Calculated properties

adsorbed OH on clean TaC(100), molecular adsorption, coverage 0.78 nm⁻² | RPBE | shortest bond from adsorbate O to surface Ta: 1.96 Å